Na2LaBiS4 (P2/m); LDA (remark: doubtful: it includes the strain energy of another functional's geometry); formation enthalpy -1.4 eV/atom
tetragonal Y$_2$LaNi (P4mm, no. 99); r2SCAN; formation enthalpy -0.1 eV/atom
Ag2RbPS4 (I-42m); r2SCAN; formation enthalpy -0.6 eV/atom
rhombohedral In$_3$GaAlN$_5$ (R3m, no. 160); WC (remark: doubtful: it includes the strain energy of another functional's geometry); formation enthalpy -0.5 eV/atom
rhombohedral Zr$_3$Nb$_3$N$_4$ (R32, no. 155); PBEsol; formation enthalpy -1.4 eV/atom
trigonal KLiCdS$_2$ (P3m1, no. 156); LAK (remark: doubtful: it includes the strain energy of another functional's geometry); formation enthalpy -1.3 eV/atom
trigonal CdZn$_5$Se$_3$Te$_3$ (P3m1, no. 156); PET-OMAD-S (machine-learned potential); formation enthalpy -0.5 eV/atom
cubic magnesium silicide; vdW-DF-C09; formation enthalpy -0.2 eV/atom [experimental value: formation enthalpy -63.59 kJ/mol (cubic)]